Compound	Space group	System	Theory	Result
BeP2	I41/amd	-	r²SCAN+rVV10	bulk modulus B 100 GPa
FePd3Pb	I4/mmm	(001) surface	r2SCAN meta-GGA	work function 4.08 eV
V₂Mo₃O₁₂	#15	-	r²SCAN+U	E_form -2.12 eV/atom
CaY₇Si₃O₁₆(AsO₄)	#1	(011̄) surface plane	r2SCAN meta-GGA	surface energy σ 1.21 J m⁻²
Y₁₁MnGa₂₀O₄₈	#5	-	r²SCANh	calculated band gap 2.34 eV
ScNb₂AlB₄	#194	-	r2SCAN meta-GGA	crystallographic density Dx 5.39 g/cm3; E_hull (compound itself excluded from the hull) 49 meV atom⁻¹; cohesion energy 6.46 eV/atom; density of states at the Fermi energy 0.14 per eV per atom
MgCdS2	Pna21	carriers: holes	HSE06 hybrid DFT	HSE06 hole effective mass along the lightest direction 1.43 m_0; maximum effective mass of holes over all directions with the HSE06 hybrid functional 1.85 m_0; assured hole DOS mass mdh calculated with the HSE06 hybrid functional 2.06 m_0; Nv*K* for holes (HSE06) 1.4; assured valence-band Fermi surface complexity factor Nv*K* from HSE06 1.4; HSE06 minimum direct VB1–VB2 splitting near the VBM 0.01 eV
LiNi₅O₆	#12	-	r2SCAN meta-GGA	calculated smallest direct band-gap energy Eg,dir 0.37 eV